| compound | space group | method | result |
|---|---|---|---|
| Ti2Pd | P4/nmm, #129 | GGA-PBEsol | calculated bandgap energy 0.00 eV |
| LaGa2Al2 | Fmmm, #69 | rev-vdW-DF2 | mean atomic volume 20.3 Å3/atom |
| Ti3W5 | Cmmm, #65 | HISS | calculated bandgap energy 0.00 eV |
| Rh3Co | Pm-3m, #221 | GGA-PBEsol | enthalpy of formation 0.06 eV atom⁻¹ |
| Li2CuBiS4 | I-42m, #121 | r²SCAN | enthalpy of formation -0.68 eV atom⁻¹ |
| CdSnAsSb | Cc, #9 | optB88-vdW | enthalpy of formation -0.06 eV atom⁻¹ |
| MgLuNO | P4/mmm, #123 | r2SCANh | calculated bandgap energy 2.06 eV |
| MgHgSi2P4 | I-4 | GGA-PBEsol | G_H 37.17 GPa; Young's modulus (Voigt–Reuss–Hill average) 96.68 GPa; elastic stiffness coefficient c11 119.8 GPa; elastic stiffness coefficient c12 61.76 GPa; elastic stiffness coefficient c13 65.71 GPa; elastic stiffness coefficient c33 102.4 GPa |
| Al7P2Bi3Sb2 | R3m, #160 | r²SCAN | enthalpy of formation -0.20 eV atom⁻¹ |
| ordered Zr2Se0.5S0.5 | C2/m, #12 | PET-MAD-S 1.6 (machine-learned potential) | enthalpy of formation -1.12 eV atom⁻¹ |
| BaRuCoAs2 | I-4m2, #119 | MACE-MPA-0 (machine-learned potential) | elastic stiffness coefficient c44 36.69 GPa; Voigt-Reuss-Hill Poisson ratio ν_VRH 0.294; polycrystalline longitudinal sound velocity 4.285 km/s; speed of sound (shear waves, polycrystal) 2.314 km/s; θ_D^el 277.7 K |
| TaNbS2Se2 | P3m1, #156 | HSE06+D3(BJ) | mean atomic volume 19.4 Å3/atom |